When Hf2NbRu2Cu in P4mm is calculated with GGA-PBEsol, the elastic tensor component C$_{33}$ is 255.6 GPa, the elastic tensor component C$_{44}$ is 79.61 GPa, the orientationally averaged unscreened plasma frequency is 2.909 eV, the unscreened plasma energy in the basal plane is 3.223 eV, the orientation-averaged ρλ product is 27.91 10⁻¹⁶ Ω m² and the basal-plane ρλ is 22.53 10⁻¹⁶ Ω m².
When orthorhombic NbTaHfC$_{2}$ in Imm2 (-1% biaxial strain parallel to (001)) is calculated with r²SCAN (remark: without LO-TO splitting), the maximum zone-center phonon frequency (no LO-TO splitting) is 652 cm-1.
We ran r²SCAN on hexagonal NiTaAs in P$\bar{6}$2m and found that its V/N is 14.1 Å³/atom.
When cubic Ca$_{4}$Po$_{3}$Te in Pm$\bar{3}$m (+1.2% biaxial strain parallel to (001)) is calculated with GGA-PBEsol (remark: doubtful), the average electronic part of the relative permittivity is 7.614 and the n$_{avg}$ (long-wavelength limit, mean over directions) is 2.759.
We ran HLE16 on SrPb3O4 in I4mm and found that its calculated band gap is 3.12 eV.
When Y2Sc2CSb2 in I4/mmm is calculated with r²SCAN, the V/N is 22.6 Å³/atom.
We ran r²SCAN on monoclinic Ni$_{2}$Pt$_{2}$V in C2/m and found that its N(E) within ~0.2 eV of E$_{F}$ is 1.299 states/eV per atom.
We ran HSE12s on monoclinic NiPSe$_{3}$ in C2/m (remark: not the ground state) and found that its net magnetization is 0.40 μB per atom.
When ceria (CeO$_{2}$) is calculated with r²SCAN, the a is 5.435 Å, the density ρ is 7.121 g/cm3, the ⟨d$_{NN}$⟩ is 2.353 Å, the shortest O nearest-neighbour distance is 2.353 Å and the longest O–neighbour distance in the first coordination sphere is 2.353 Å. In experiments on CeO2 (Fm-3m), a = 5.42 Å (fluorite, high-surface-area catalyst powder aged at 600 C) and the density is 7.2 g/cm³ (fcc).
We ran vdW-DF3-opt2 on monoclinic ordered Ba$_{0.5}$Sr$_{0.5}$Bi$_{5}$ in C2/m and found that its V/N is 33.6 Å³/atom.
When YPd2Al3 in P6/mmm is calculated with LDA, the E$_{f}$ is -0.89 eV per atom.
When CuPdSrGe2 in I-4m2, no. 119 (P = 4 GPa) is calculated with PET-OMAD-S (machine-learned potential), the lowest zone-center optical phonon frequency (negative if imaginary) is 63.77 cm-1.
When orthorhombic PtRhLaCa in Amm2 is calculated with GGA-PBEsol (remark: without LO-TO splitting), the maximum zone-center phonon frequency (no LO-TO splitting) is 191 cm-1.
When tetragonal FeRuSc$_{2}$ in P4/mmm is calculated with GGA-PBEsol, the density ρ is 6.598 g/cm3, the ⟨d$_{NN}$⟩ is 2.722 Å, the a is 3.153 Å, the c-axis length is 6.250 Å and the average distance from the Fe site to its 8 nearest neighbors is 2.722 Å.
When monoclinic SnCdMgSeS$_{2}$ in Cm is calculated with mBEEF, the hole effective mass (harmonic mean over directions) is 0.543 m_0.
When tetragonal Cu$_{2}$CaAs$_{2}$ in I4/mmm is calculated with PET-OMat-S (machine-learned potential), the V/N is 18.1 Å³/atom.